Crystal & System & Functional & Remark & O 1s XPS binding energy shift (initial-state approximation) referenced to the mean of all O sites in the defect-free film [eV] & Initial-state O 1s core-level binding energy shift relative to the same atom in the defect-free structure [eV] \\
\hline
amorphous In-Ga oxide (In:Ga = 2:1) & O atom (bonded to 3 In and 1 Ga; 3.48 Å from the defect) at interstitial H (charge -1; as H on metal; nearest metals In at 1.8 Å, In at 2.0 Å, Ga at 2.7 Å, In at 3.5 Å and In at 3.6 Å) & r2SCAN meta-GGA & not checked against measurements; a learned potential made the glass; usually not the lowest form at this charge; includes a lasting rearrangement of the glass; without the cell's charged background, about 0.2 eV higher per unit of positive charge; with the core hole its sign may differ & -0.10 & -0.14 \\
amorphous In-Ga oxide (In:Ga = 1:5) & O atom (bonded to 3 Ga; 2.77 Å from the defect) (the lower in shift of 2 such) at an O vacancy with one H 2.9 Å away (charge -1; as H on metal; the missing O was bonded to 4 Ga; the metals nearest to the vacant site are Ga at 1.4 Å, Ga at 1.5 Å, Ga at 2.4 Å, Ga at 3.5 Å and Ga at 3.8 Å) & r2SCAN meta-GGA & not checked against measurements; a learned potential made the glass; metals trap two of the electrons, and in HSE06 such forms are almost never as stable as charge +1; without the cell's charged background, about 0.2 eV higher per unit of positive charge; with the core hole its sign may differ & 0.26 & 0.39 \\